DFT results

InAl3P4 (P-43m), indium-site nickel, ordered phase of the alloy / r2SCAN with HSE06 band edges (remark: not converged with the cell's size; less sure for a partly filled d or f shell; a charge may not be stable; the host's gap may be too narrow; this method missed its lab check) / transition level above valence band (+1/0): 0.05 eV / transition level below conduction band (+1/0): 2.35 eV